Calculated properties

When diffusion of the interstitial F along the (211) twin boundary in θ-CuAl2 is calculated with r²SCAN (remark: not checked against measurements), the segregation energy relative to the same defect in bulk CuAl$_{2}$ (negative = favourable) is -0.47 eV.